Calculated properties

CdMnTe2 (space group Pmn21) by PBE+U (remark: not the ground state) → magnetic moment 1.2 μB per atom
IrMn2Ge (space group No. 216) by DFT-LDA → magnetic moment 0.7 μB per atom
Al2NiMn(110) surface (space group No. 123), t_film = 7.8 Å by DFT (PBE) → magnetic moment 0.6 μB per atom
alpha-manganese telluride(10-10) surface (space group No. 194), t_film = 3.7 Å by DFT (PBE) (remark: not the ground state) → magnetic moment 2.1 μB per atom
NiPtCo(010) surface (space group No. 44), t_film = 5.4 Å by DFT (PBEsol) → magnetic moment 1.0 μB per atom
RhMn(110) surface (space group No. 221), t_film = 8.4 Å by DFT-LDA → magnetic moment 1.9 μB per atom
CrTaC2 (space group R-3m) by PW91 → magnetic moment 0.5 μB per atom
HfVO4, (010) film, about 13 Å thick ({110} on the underlying tetragonal axes), with S for the outermost O by DFT (PBEsol) → magnetic moment 0.2 μB per atom